Simulation summary

crystal  space group  system  experimental value  theory  result
ruthenium (Ru)  -  -  -  AM05  DOS within ~0.2 eV of EF 0.788 states/eV per atom; mean Fermi speed 6.600 10⁵ m/s
Mn2P2S3Se3  Cm  -0.5% biaxial strain in the (001) plane  -  LDA+U  net magnetization 0.00 μB/atom
h-boron nitride  -  (0001) plane strained biaxially by +0.75%  -  rev-vdW-DF2  wavenumber of the lowest-lying optical phonon at the Brillouin zone centre (negative if imaginary) 37.27 cm⁻¹
NdLaS6  -  sheet  -  hybrid DFT (HSE06)  calculated energy band gap 0.00 eV
WTiSi2  Pm  -0.8% uniaxial strain along [100]  -  PET-MAD-S 1.6 (machine-learned potential)  mean atomic volume 14.3 Å^3/atom
GeSSeZn  P-6m2  pressurized to 1.5 GPa  -  rev-vdW-DF2  mean atomic volume 25.1 Å^3/atom
wurtzite aluminum arsenide  -  in the GaAs lattice  unstrained AlAs (zincblende, F-43m): bulk modulus 77 GPa  GFN1-xTB (tight binding)  bulk modulus 34 GPa
GaN2Y  P4/mmm  -  -  DFT (PBE)  density 6.023 g/cc; mean nearest-neighbour distance 2.330 angstrom; a-axis length 3.323 angstrom; unit cell dimension c 4.660 angstrom; mean Y-site bond distance (CN = 6) 2.343 angstrom